Calculated properties

Boltzmann equation in r2SCAN+U gives Mg3VO4 (Cmmm) (temperature: 300, grain: 20) (remark: without scattering by spins) a directionally averaged κL at room temperature (BTE, r2SCAN+U) of 31.03 W/(m K), a minimum over directions of the lattice thermal conductivity κl at room temperature from Boltzmann transport using r2SCAN with a Hubbard U correction of 27.56 W/(m K), a lattice thermal conductivity anisotropy κ_max/κ_min at room temperature (r2SCAN+U, BTE) of 1.26 and an average lattice thermal conductivity at room temperature for a grain size of 20 nm (r2SCAN+U) of 10.8 W/(m K).
r2SCAN+rVV10 gives PdTe4 (Pmna, No. 53) a formation enthalpy of -0.14 eV/atom.
r2SCAN predicts that TaNb2Sn (P4_2/mmc, No. 131) has a formation enthalpy of -0.18 eV/atom.
r2SCAN gives Pt3B2S6 (P6/m) a net spin moment of 0.00 μ_B/atom.
r2SCAN+U gives WMoO3 (R3c, No. 161) a modulus of rigidity of 44 GPa and a Young's modulus of 122 GPa.
r2SCAN+rVV10, from the Fermi surface gives K2HfReO6 (R-3m) a mean plasma frequency of 1.29 eV.
HSE06 predicts that PtGeTe (P2_13, No. 198) (carriers: electrons) has a me* (HSE06, lightest direction) of 0.95 mₑ, a HSE06 electron effective mass along the heaviest direction of 0.95 mₑ, an assured m*_DOS,e (HSE06) of 1.48 mₑ, an n-type Fermi surface complexity factor Nv*K* from HSE06 of 1.9, an assured HSE06 conduction-band complexity factor of 1.9 and a min[E_CB2(k) − E_CB1(k)] for k near the CBM (HSE06) of 0.00 eV.
r2SCAN predicts that HfGa2Al (P4/mmm, No. 123) has a net spin moment of 0.00 μ_B/atom.
r2SCAN predicts that HgSe2 (P3_121, No. 152) has a theoretical density of 7.09 g/cm3, a decomposition energy (negative if stable) of 47 meV/atom and an E_coh of 1.97 eV/atom.
PBEsol predicts that La5Mg (P4/mmm, No. 123) has a net spin moment of 0.00 μ_B/atom.
r2SCAN's bands fitted to HSE06's (with spin-orbit coupling) gives Y2Sc2Te2Se3S2 (P-1, No. 2) (temperature: 600, bands: hse06, carriers: holes, doping: 19) a bandgap of the input band structure (HSE06 with SOC) of 0.57 eV.
r2SCAN+rVV10 predicts that K2Ba6Pt3 (P-3m1) has a formation enthalpy of -0.54 eV/atom.